{"formula": "orthorhombic intermetallic Mn₃Fe₄Co₂Ni", "sg": "No. 47", "case": "(110)-oriented surface, 4.0 Å thick layer", "xc": "PBEsol", "remark": "doubtful", "workfunction [eV]": 4.69}
{"formula": "hexagonal Cu₃Sc₃SiGe₂", "sg": "No. 189", "case": "(101̄0)-oriented surface, 22.2 Å thick layer", "xc": "r2SCAN", "surface energy [J/m²]": 1.77}